The reaction O-H* + HfCl4 → O-HfCl3* + HCl at a full inhibitor layer of butyl(dimethylamino)dimethylsilane (bound by SiMe2(nBu)(NMe2) + H* → SiC6H15* + C2H7N; 2.1 per nm²) on non-crystalline SiO₂ with 4.1 surface OH groups per square nanometer (1.45 nm² surface unit cell, gas-phase pressure of 10 Pa) was studied in transition-state theory on rev-vdW-DF2//r2SCAN+rVV10 (remark: not checked against measurements; an unconfirmed saddle; one patch of a glass that a learned potential made; the slab has a lower form; with estimated vibrations), where its Arrhenius Ea of the reaction from the adsorbed state at 250 °C equals 0.82 eV, its log10 of the rate constant from the adsorbed state in s⁻¹ at 250 °C equals 5.2, its log10 of the rate constant of the reverse reaction in s⁻¹ at 250 °C equals 12.0 and its base-10 logarithm of the reactive sticking coefficient, 250 °C equals -6.1. The reaction NH2* + HCOOH → O2CH* + NH3 on a-Si₃N₄ surface bearing 4.3 NH₂ groups and 4.3 NH groups per nm² (1.16 nm² surface unit cell, gas-phase pressure of 10 Pa) was studied in transition-state theory on optB88-vdW//r2SCAN+rVV10 (remark: r2SCAN+rVV10 missed its lab check on sticking probabilities; its edge-sharing tetrahedra may be unusually reactive; one patch of a glass that a learned potential made; the slab has a lower form), where its Arrhenius Ea of the reaction from the adsorbed state at 250 °C equals 0.91 eV, its log10 of the rate constant from the adsorbed state in s⁻¹ at 250 °C equals 4.8, its log10 of the rate constant of the reverse reaction in s⁻¹ at 250 °C equals 5.3 and its base-10 logarithm of the reactive sticking coefficient, 250 °C equals -3.6.